compound	space group	case	theory	remark	result
Cu3AgPb2Te6	P1	uniaxially strained by +3% along [001], zero transverse strain	LDA	-	density of states within about 0.4 eV of the Fermi level 0.567 states/eV per atom
La4PdIrSn8	Cm	-	r²SCAN	-	density of states within about 0.4 eV of the Fermi level 0.451 states/eV per atom
Ta2Sn2S7Se	P3m1	1 GPa	TM	-	density of states within about 0.4 eV of the Fermi level 0.303 states/eV per atom
Mg4La2AuAg	Amm2	(010) in-plane biaxial strain of +3.6%	r²SCAN	-	density of states within about 0.4 eV of the Fermi level 0.656 states/eV per atom; energy relative to the unstrained cell 9.052 meV/atom; mean in-plane stress, positive in tension 1.425 GPa
HfPd6Ge6	P6/mmm	-	LDA	-	density of states within about 0.4 eV of the Fermi level 0.510 states/eV per atom
WCo4NiSi9	R3m	-3.6% uniaxial strain along [1-100], other dimensions held	r²SCAN+rVV10	-	density of states within about 0.4 eV of the Fermi level 0.309 states/eV per atom
Zr2MnCu	Immm	+1.5% biaxial strain in the (001) plane	r²SCAN	-	density of states within about 0.4 eV of the Fermi level 0.796 states/eV per atom; energy relative to the unstrained cell 4.756 meV/atom; mean in-plane stress, positive in tension 3.180 GPa
Mn2Pd3Al	P4mm	nonmagnetic calculation	MS-PBEl	-	density of states within about 0.4 eV of the Fermi level 1.237 states/eV per atom
Fe14CoPt	I4/mmm	-	r²SCAN	-	density of states within about 0.4 eV of the Fermi level 0.524 states/eV per atom; spin polarisation near the Fermi level -41.52 %; largest spin moment on one atom 2.751 μB
LaZnAlGaPb	P4mm	at the lattice parameters of LaZnAlGaGe	PBEsol	-	density of states within about 0.4 eV of the Fermi level 0.436 states/eV per atom
IrWO4	I41md	-	r²SCAN	-	density of states within about 0.4 eV of the Fermi level 0.457 states/eV per atom
La3Te4	I-43d	+2% uniaxial strain along [110]	HSE06	doubtful: the result may owe much to the strain of another method's geometry	density of states within about 0.4 eV of the Fermi level 0.608 states/eV per atom
ScNbMnFe	P4/nmm	-	PBEsol	-	density of states within about 0.4 eV of the Fermi level 0.972 states/eV per atom; spin polarisation near the Fermi level -18.81 %; largest spin moment on one atom 0.288 μB; energy relative to the F-43m order -26.57 meV/atom
Y5O7	C2/m	-	HISS	-	density of states within about 0.4 eV of the Fermi level 0.095 states/eV per atom
Sr8Ir4CoCu3	R3m	-	PBEsol	-	density of states within about 0.4 eV of the Fermi level 0.692 states/eV per atom; spin polarisation near the Fermi level -19.05 %; largest spin moment on one atom 1.250 μB
Si4CSn2Ge	P1	Cm-ordered, unlike-pair fraction 67%	optPBE-vdW	-	density of states within about 0.4 eV of the Fermi level 0.189 states/eV per atom
AlIn	Amm2	-	PBEsol	-	density of states within about 0.4 eV of the Fermi level 0.466 states/eV per atom; energy relative to the Pmma order 11.44 meV/atom
Ti8Al4CN3	P-3m1	-3% uniaxial strain along [1-100], other dimensions held	PBEsol	-	density of states within about 0.4 eV of the Fermi level 0.423 states/eV per atom; energy relative to the unstrained cell 12.51 meV/atom; uniaxial stress, positive in tension -10.61 GPa
Nb6Cr5Ni	Immm	uniaxially strained by -3.6% along [001], zero transverse strain	r²SCAN	-	density of states within about 0.4 eV of the Fermi level 0.869 states/eV per atom; energy relative to the unstrained cell 18.57 meV/atom; uniaxial stress, positive in tension -11.89 GPa
Ta5CoRu5Pt	Imm2	-	r²SCAN	-	density of states within about 0.4 eV of the Fermi level 0.713 states/eV per atom
In5Ga3P8	C2/m	-	HISS	doubtful	density of states within about 0.4 eV of the Fermi level 0.358 states/eV per atom
MnFe9CoPt	P4mm	-	PBEsol	-	density of states within about 0.4 eV of the Fermi level 1.022 states/eV per atom; spin polarisation near the Fermi level 3.42 %; largest spin moment on one atom 2.626 μB
Ba2SrY3Ag3Sn3	Imm2	(100) in-plane biaxial strain of -2%	r²SCAN	-	density of states within about 0.4 eV of the Fermi level 0.499 states/eV per atom; energy relative to the unstrained cell 5.249 meV/atom; mean in-plane stress, positive in tension -1.520 GPa
Cr2CdC	Cm	++− spin pattern	PBEsol	-	density of states within about 0.4 eV of the Fermi level 0.883 states/eV per atom; spin polarisation near the Fermi level 1.58 %; energy relative to the parallel start 0.000 meV per Cr atom